Compound & Space group & Case & Functional & Remark & Result \\
\hline
BN & F$\bar{4}$3m, #216 & C dopant on a N site adjacent to a N-site vacancy (CN–VN), charge -1, spin 1/2, about Cs symmetry, nucleus: B with 4 N at 1.54 to 1.57 Å, 5.16 Å from the atom with the most spin, mean of 2 alike & HSE & in a test radical the isotropic part was over 25% off the all-electron value & isotropic hyperfine parameter a for ¹¹B 8.22 MHz; axial part b of the boron-11 hyperfine tensor (where A∥ = a + 2b) 1.07 MHz \\
HfSiO4 & I41/amd & B on Si's site next to interstitial H, charge +1, spin 1/2, about C1 symmetry, nucleus: B with 4 O at 1.41 to 1.58 Å, part of the defect, 1.55 Å from the atom with the most spin & PBEsol on HSE06 geometries & - & isotropic hyperfine parameter a for ¹¹B -14.7 MHz; axial part b of the boron-11 hyperfine tensor (where A∥ = a + 2b) 2.04 MHz; ¹¹B quadrupolar coupling constant C$_{Q}$ -1.08 MHz; net unpaired spin inside the atomic Voronoi polyhedron -0.010 electrons \\
AlN & - & B dopant on an Al site adjacent to an Y dopant on an Al site (BAl–YAl), charge +1, spin 1/2, about Cs symmetry, nucleus: B with 3 N at 1.46 to 1.53 Å, part of the defect, 2.82 Å from the atom with the most spin & DD-PBE0 on HSE06 geometries & - & isotropic hyperfine parameter a for ¹¹B 1.15 MHz; axial part b of the boron-11 hyperfine tensor (where A∥ = a + 2b) 0.63 MHz; ¹¹B quadrupolar coupling constant C$_{Q}$ 3.56 MHz; net unpaired spin inside the atomic Voronoi polyhedron 0.000 electrons \\
4H-SiC & P6$_{3}$mc, #186 & B dopant on a C site adjacent to a P dopant on a Si site (BC–PSi), 4H polytype, charge +1, spin 1/2, on the quasi-cubic site of C and the quasi-cubic site of Si, about C1 symmetry, nucleus: B with 1 P at 1.87 Å and 3 Si at 1.95 to 2.02 Å, part of the defect and with the most spin & r2SCAN on HSE06 geometries & in a test radical the isotropic part was over 25% off the all-electron value & isotropic hyperfine parameter a for ¹¹B 30.4 MHz; axial part b of the boron-11 hyperfine tensor (where A∥ = a + 2b) 19.7 MHz \\